Simulation summary

Q: What does SevenNet-0 (machine-learned potential) give for CaCdCo4O8 [F-43m] (+2% biaxial strain in the (001) plane)?
A: The E_strain is 0.774 meV atom⁻¹ and the avg. in-plane stress (+ = tension) is 0.444 GPa.

Task: estimate the PET-MAD-S 1.6 (machine-learned potential) result for PbZrO3 [P4mm] (-0.75% biaxial strain in the (001) plane).
Answer: E_strain 1.160 meV atom⁻¹ and avg. in-plane stress (+ = tension) -1.694 GPa

Q: What does DFT (PBEsol) give for wurtzite InN [P63mc] (+1% biaxial strain in the (0001) plane)?
A: The E_strain is 2.104 meV atom⁻¹ and the avg. in-plane stress (+ = tension) is 2.438 GPa.

Q: What does DFT (PBEsol) give for β-N4Si3 (+3.6% uniaxial strain along [11-20], other dimensions held)?
A: The E_strain is 16.77 meV atom⁻¹ and the applied uniaxial stress (σ > 0 for tension) is 14.21 GPa.

Task: estimate the DFT (PBE) result for Cd4SSe2Te [Pm] (+0.75% uniaxial strain along [010]).
Answer: E_strain 0.148 meV atom⁻¹ and applied uniaxial stress (σ > 0 for tension) 0.301 GPa

Q: What does GFN1-xTB (tight binding) give for Ge4PbSi2Sn [Fmm2] (-4.5% biaxial strain in the (001) plane, other dimensions held)?
A: The E_strain is 54.21 meV atom⁻¹ and the avg. in-plane stress (+ = tension) is -7.942 GPa.

Task: estimate the EAM (force field) result for Co2Fe3Ni [P4/mmm] (+1.8% shear strain between [100] and [001]).
Answer: E_strain 1.390 meV atom⁻¹ and shear stress 2.165 GPa

Task: estimate the MACE-MPA-0+D3(BJ) (machine-learned potential) result for MgZn5O6 [Cm] (-0.75% biaxial strain in the (001) plane).
Answer: E_strain 0.704 meV atom⁻¹ and avg. in-plane stress (+ = tension) -1.250 GPa

Task: estimate the DFT-LDA result for O6Pb2TiZr [P4mm] (-1.5% biaxial strain in the (001) plane).
Answer: E_strain 4.188 meV atom⁻¹ and avg. in-plane stress (+ = tension) -3.208 GPa

Task: estimate the DFT (PBEsol) result for C2TaZr [Pmm2] (-2.25% biaxial strain in the (001) plane) (remark: doubtful).
Answer: E_strain 24.11 meV atom⁻¹

Task: estimate the PET-OMat-S (machine-learned potential) result for AlNaSi [P4/nmm] (+1% biaxial strain in the (110) plane).
Answer: E_strain 0.853 meV atom⁻¹ and avg. in-plane stress (+ = tension) 0.624 GPa

Task: estimate the EAM (force field) result for γ-CuTi-type AgZr (-1.5% biaxial strain in the (100) plane, other dimensions held).
Answer: E_strain 6.591 meV atom⁻¹ and avg. in-plane stress (+ = tension) -3.564 GPa

Task: estimate the DFT (PBEsol) result for As3GaIn2 [I-4m2] (+3% biaxial strain in the (001) plane).
Answer: E_strain 11.01 meV atom⁻¹ and avg. in-plane stress (+ = tension) 2.201 GPa

Q: What does MACE-MPA-0 (machine-learned potential) give for Au2NiO4 [I41/a] (-1% biaxial strain in the (001) plane) (remark: doubtful: it relaxed to a cell whose proportions differ from the given one's by over 8%)?
A: The E_strain is 1.973 meV atom⁻¹ and the avg. in-plane stress (+ = tension) is -2.636 GPa.

Task: estimate the PBE+D3(BJ) result for InGa3TeSe3 [P3m1] (+3% uniaxial strain along [11-20]).
Answer: E_strain 4.559 meV atom⁻¹ and applied uniaxial stress (σ > 0 for tension) 1.835 GPa

Q: What does r2SCAN+D3(BJ) give for cubic CdCl3Cs (+3% biaxial strain in the (001) plane)?
A: The E_strain is 9.893 meV atom⁻¹ and the avg. in-plane stress (+ = tension) is 1.912 GPa.

Q: What does SevenNet-l3i5 (machine-learned potential) give for MnO3Sn [R3c] (-1% biaxial strain in the (0001) plane)?
A: The E_strain is 2.086 meV atom⁻¹ and the avg. in-plane stress (+ = tension) is -2.721 GPa.

Task: estimate the PET-OMat-S (machine-learned potential) result for O9TeW2 [Cmmm] (-3.6% uniaxial strain along [100], other dimensions held).
Answer: E_strain 23.59 meV atom⁻¹ and applied uniaxial stress (σ > 0 for tension) -13.87 GPa

Task: estimate the PET-OMat-S (machine-learned potential) result for AsGaInSb [R3m] (-1% biaxial strain in the (0001) plane).
Answer: E_strain 1.457 meV atom⁻¹ and avg. in-plane stress (+ = tension) -0.819 GPa

Q: What does DFT-LDA give for Ga3InN4 [P3m1] (+1% biaxial strain in the (0001) plane, other dimensions held)?
A: The E_strain is 3.148 meV atom⁻¹ and the avg. in-plane stress (+ = tension) is 4.044 GPa.

Q: What does DFT (PBE) give for Cd3SeTe2 [C222] (-4.5% biaxial strain in the (100) plane, other dimensions held)?
A: The E_strain is 43.65 meV atom⁻¹ and the avg. in-plane stress (+ = tension) is -5.599 GPa.

Task: estimate the PET-OMat-S (machine-learned potential) result for AlGaInSb3 [P3m1] (+1% biaxial strain in the (0001) plane).
Answer: E_strain 1.807 meV atom⁻¹ and avg. in-plane stress (+ = tension) 0.894 GPa

Q: What does GFN1-xTB (tight binding) give for zinc-blende AlAs [F-43m] (+3% uniaxial strain along [001])?
A: The E_strain is 3.060 meV atom⁻¹ and the applied uniaxial stress (σ > 0 for tension) is 1.585 GPa.

Task: estimate the PET-OMAD-S (machine-learned potential) result for Pb2STe [R-3m] (+1% biaxial strain in the (11-20) plane).
Answer: E_strain 1.484 meV atom⁻¹ and avg. in-plane stress (+ = tension) 0.798 GPa

Task: estimate the SevenNet-0 (machine-learned potential) result for CdZnSSe [P3m1] (-2.4% biaxial strain in the (0001) plane).
Answer: E_strain 8.806 meV atom⁻¹ and avg. in-plane stress (+ = tension) -2.431 GPa

Q: What does SevenNet-0 (machine-learned potential) give for PtNiAl2 [Pmn21] (-2% biaxial strain in the (100) plane)?
A: The E_strain is 5.573 meV atom⁻¹ and the avg. in-plane stress (+ = tension) is -3.274 GPa.

Task: estimate the SevenNet-0+D3(BJ) (machine-learned potential) result for Bi3SbTe6 [Pm] (-1.5% biaxial strain in the (001) plane).
Answer: E_strain 2.079 meV atom⁻¹ and avg. in-plane stress (+ = tension) -0.692 GPa

Task: estimate the PBE+D3(BJ) result for MoNb3S7Se [P3m1] (+1% biaxial strain in the (0001) plane).
Answer: E_strain 2.470 meV atom⁻¹ and avg. in-plane stress (+ = tension) 2.316 GPa

Task: estimate the SevenNet-l3i5 (machine-learned potential) result for CoIrRu [P3m1] (-2.25% biaxial strain in the (0001) plane, other dimensions held).
Answer: E_strain 37.03 meV atom⁻¹ and avg. in-plane stress (+ = tension) -21.84 GPa

Task: estimate the DFT (PBE) result for Cd3Hg2S3Se2 [R3m] (-0.5% biaxial strain in the (0001) plane).
Answer: E_strain 0.370 meV atom⁻¹ and avg. in-plane stress (+ = tension) -0.426 GPa

Q: What does EAM (force field) give for Mo12Pt2AgAl [P2/m] (-1% biaxial strain in the (010) plane)?
A: The E_strain is 4.709 meV atom⁻¹ and the avg. in-plane stress (+ = tension) is -4.704 GPa.

Task: estimate the PET-OMAD-S (machine-learned potential) result for PbGe9 [Imm2] (-4.5% uniaxial strain along [100], other dimensions held).
Answer: E_strain 16.62 meV atom⁻¹ and applied uniaxial stress (σ > 0 for tension) -5.027 GPa